Computed values

Compound	Space group	System	Method	Remark	Result
alpha-quartz SiO2	P3221	Ge on Si's site next to interstitial F, charge 0, spin 1/2, about C1 symmetry, nucleus: O with 1 Si at 1.67 Å and 1 Ge at 1.97 Å, with the most spin	HSE06	HSE06, which gave the structure, may spread the hole too far	isotropic ¹⁷O hyperfine coupling a -48.7 MHz; axial ¹⁷O hyperfine coupling b (A∥ = a + 2b) -117 MHz; quadrupole coupling eQVzz/h of ¹⁷O -10.8 MHz; field-gradient asymmetry η 0.68; net spin on the atom (in its Voronoi cell) 0.719 electrons; net s spin on the atom (in its PAW sphere) 0.011 electrons
baddeleyite-type HfO$_2$	-	point defect C$_{\mathrm{O}}$, charge -1, spin 1/2, on the O site with 4 Hf at a mean 2.20 Å, about C1 symmetry, nucleus: O with 4 Hf at 2.15 to 2.22 Å, 2.69 Å from the atom with the most spin	r2SCAN on HSE06 geometries	this charge is never the stable one; in a test radical the isotropic part was over 25% off the all-electron value	isotropic ¹⁷O hyperfine coupling a -11.8 MHz; axial ¹⁷O hyperfine coupling b (A∥ = a + 2b) -5.22 MHz
corundum (Al$_2$O$_3$)	-	O$_{\mathrm{i}}$–O$_{\mathrm{i}}$ pair, charge +1, spin 1/2, about C1 symmetry, nucleus: O with 1 O at 1.33 Å and 2 Al at 1.82 to 2.16 Å, 1.33 Å from the atom with the most spin	HSE06	-	isotropic ¹⁷O hyperfine coupling a -24.9 MHz; axial ¹⁷O hyperfine coupling b (A∥ = a + 2b) -50.4 MHz; quadrupole coupling eQVzz/h of ¹⁷O -15.6 MHz; field-gradient asymmetry η 0.51; net spin on the atom (in its Voronoi cell) 0.259 electrons; net s spin on the atom (in its PAW sphere) 0.004 electrons